pristine monoclinic HfO2(001), Si atom (bonded to N and 3 C; Si-N 1.75 Å, Si-C 1.86 to 1.88 Å) of intact adsorbed SiMe3(NHSiMe3), coverage 0.95 per nm²; r²SCAN ΔSCF on r²SCAN+rVV10 geometries (remark: its lab check passed, but had no case like this; the surface is metastable, as it has a lower form; at best metastable, as a reacted form is lower; a bond of the surface opens); EB(Si 2p3/2) (adsorbate-free surface E_vac = 0, calibrated to one experimental line): 105.83 eV
hydroxylated wurtzite ZnO(0001) (5.6 bridging OH/nm²), Si atom (bonded to 2 N and 2 C, and to O of the surface) of intact adsorbed SiMe2(NMe2)2, coverage 0.92 per nm²; HSE06 ΔSCF on r²SCAN+rVV10 geometries (remark: its lab check passed, but had no case like this; the slab has an unscreened polarization field; the slab's own field lowers the top's lines by roughly 0.2 eV against the substrate's; a bond of the surface opens); EB(Si 2p3/2) (adsorbate-free surface E_vac = 0, calibrated to one experimental line): 104.60 eV